When an O atom (bonded to 1 In, 1 Ga and 2 Zn; 3.14 Å from the defect) at an O vacancy holding one H (charge -1; as H on metal; the missing O was bonded to 2 In and 1 Zn; nearest metals Zn at 1.7 Å, In at 1.7 Å, In at 2.3 Å, Zn at 3.2 Å and In at 3.3 Å) in amorphous InGaZnO4 of low density (5.53 g/cm³) is calculated with HSE06 on r2SCAN geometries (remark: such values missed their lab check; a learned potential made the glass; metals trap two of the electrons, and in HSE06 such forms are almost never as stable as charge +1; the sign means little, as η is near 1), the ¹⁷O NMR quadrupolar coupling parameter C_Q is 4.25 MHz.